Calculations on the reaction Hf(NMe2)4 → Hf(NMe2)3* + NMe2* (Hf(NMe2)4 = tetrakis(dimethylamido)hafnium) at a full inhibitor layer of isopropanol (bound by iPrOH → C3H7O* + ½ H2; 4.0 per nm²), less one molecule per cell, on bare W(110) (1.48 nm² cell) with rev-vdW-DF2//r²SCAN+rVV10 (remark: not checked against measurements; the inhibitors move aside, over an unknown barrier) yield an E_TS relative to the separated reactants of 1.20 eV, a transition-state energy relative to the adsorbed state of 1.80 eV and a ΔE_TS = E_TS(with inhibitor) − E_TS(without inhibitor), best site on each surface of 4.21 eV.

With rev-vdW-DF2, we obtain for an ordered monolayer of the phosphonic acid C2H7O3P (R-PO(OH)2 → RPO3H* + H*, R = ethyl, H* on a surface anion) on pristine anatase TiO2(101) (grafting density 3.45 molecules/nm², 2 per simulation cell) (remark: this kind of calculation missed its lab check) a z_max(molecules) − z_max(uncoated surface), excluding H atoms of 4.2 angstrom.

With r2SCAN meta-GGA, we obtain for an In atom (neighbours O at 2.14, 2.15, 2.23, 2.27, 2.28 and 2.29 Å; nearest metal In at 3.16 Å; 4.65 Å from the defect) at interstitial H (charge 0; as H on metal; nearest metals In at 2.4 Å, Zn at 2.7 Å, Zn at 2.8 Å, Zn at 3.0 Å and In at 3.1 Å) in amorphous In-Ga-Zn-O (In:Ga:Zn = 3:1:2) (remark: a learned potential made the glass; the structure isn't a minimum in HSE06; this form is never the stable one in HSE06) a N_s↑ − N_s↓ in the atom's PAW sphere of 0.001 electrons, a p-projected spin density integrated over the atomic PAW sphere of 0.002 electrons and a d-projected spin population within the atomic PAW sphere of 0.001 electrons.

Calculations on the reaction of SnCl2 with N2H4 to form Sn(NH2NH)Cl and HCl in the gas phase with collision-limit rate theory on PW6B95-D3(BJ)//ωB97X-D3(BJ) (remark: the same calculation in ωB97M-V missed its lab check on rates; no saddle was found, and the real rate may be far lower) yield a log10 of an upper limit on the rate constant (cm³ molecule⁻¹ s⁻¹) at 100 °C in the high-pressure limit of -21.1, a log10 of an upper limit on the rate constant (cm³ molecule⁻¹ s⁻¹) at 200 °C in the high-pressure limit of -18.8, a log10 of an upper limit on the rate constant (cm³ molecule⁻¹ s⁻¹) at 300 °C in the high-pressure limit of -17.2 and a log10 of an upper limit on the rate constant (cm³ molecule⁻¹ s⁻¹) at 400 °C in the high-pressure limit of -16.1.

With binary-encounter-Bethe (BEB) theory on Hartree-Fock orbitals with an ωB97M-V threshold, we obtain for gaseous SiH2Cl2 (name: dichlorosilane (DCS)) (remark: not checked against measurements) a total ionization cross section at an incident electron energy of 12 eV of 0.0441 Å², a total ionization cross section at an incident electron energy of 15 eV of 0.878 Å², a total ionization cross section at an incident electron energy of 20 eV of 3.30 Å², a total ionization cross section at an incident electron energy of 30 eV of 6.64 Å², a total ionization cross section at an incident electron energy of 50 eV of 9.20 Å² and a total ionization cross section at an incident electron energy of 70 eV of 9.60 Å².

Calculations on one HCl molecule in organosilicate glass (SiCOH) with one methyl group to each Si (modelled as Si22C22O33H66) (at one cell's lowest site, centred 2.51 Å from the nearest atom of the undisturbed glass, closest contact H to O 1.82 Å) with PBE0-D3(BJ) on r²SCAN+rVV10 geometries (remark: not checked against measurements; the glass is a bond-switching model) yield an energy of solution from the gas phase (negative if energetically favourable) of -0.40 eV.

With r2SCAN meta-GGA, we obtain for the point defect As_i in 4H-SiC (space group P63mc) (remark: the spin is unsure; a lower state may be missing) an unpaired electron number in the q = +3 state of 0.0.

With r²SCAN + Landauer transport, we obtain for the bcc Mo(110) / fluorite PtAl2(110) junction (layers listed bottom to top, 14:4 commensurate supercell, up to 2.5% strain, close-packed directions misaligned by 14° between successive crystals) (remark: this method missed its lab check on sharp joins of pure metals; an idealized interface) an AR of 1.62 fΩ m², a 1 − T̄ for electrons incident from the lower Mo (T̄ = mean transmission probability) of 67.0 %, a mean R for electrons entering the interface from the upper PtAl2 of 57.5 % and a conductance per area from the Landauer formula of 0.3835 ×10¹⁵ S/m².

With r2SCAN meta-GGA, we obtain for the nearest metal to an H on metal at an O vacancy holding one H (charge +1) in amorphous In-Ga-Zn-O (In:Ga:Zn = 1:3:2) (remark: such values missed their lab check; a learned potential made the glass) a magnitude of the ⁷¹Ga quadrupole coupling constant C_Q, averaged over 14 sites where the metal is Ga of 18.1 MHz, a minimum magnitude of C_Q(⁷¹Ga) over 14 such Ga sites of 7.9 MHz, a maximum magnitude of C_Q(⁷¹Ga) over 14 such Ga sites of 26.6 MHz, a SD (1σ) of absolute ⁷¹Ga C_Q values (14 Ga sites) of 5.2 MHz, a size of the quadrupole coupling C_Q of ⁷¹Ga (mean over the 10 sites where it's bonded to 3 O and 1 H) of 18.0 MHz and a size of the quadrupole coupling C_Q of ⁷¹Ga (mean over the 4 sites where it's bonded to 4 O and 1 H) of 18.3 MHz.

With LAK with a full core hole on r²SCAN geometries, we obtain for an O atom (neighbours Ga at 1.89 Å (which has 4 O), Zn at 1.98 Å (4 O), In at 2.03 Å (4 O)) in amorphous In-Ga-Zn-O (In:Ga:Zn = 1:1:2) (quenched structure 4, no defects, broadening of 1 eV, energy axis shifted so the ZnO peak matches experiment) (remark: not checked against measurements; a learned potential made the glass) an oxygen K-edge photoabsorption cross section at peak 1 of 2 of 1.15 Mb and an O K-edge XAS peak cross-section (peak 2 of 2) of 0.46 Mb.

Calculations on an interstitial Mg atom in a-SiO2 with an OH:Si ratio of 1:6 (defect charge 0, energetically preferred site of each cell, arithmetic mean over cells) with r2SCAN meta-GGA (remark: this method missed its lab check; the glass is a bond-switching model) yield a minimum interatomic distance to Mg of 1.82 angstrom.

With r²SCAN+rVV10, we obtain for wurtzite GaN with 25% Er on the cation sublattice (stress-free, Ga36Er12N48 SQS supercell, one configuration) an average volume per cation of 25.26 Å³, an axial ratio of 1.580 and an average internal parameter u of 0.3855.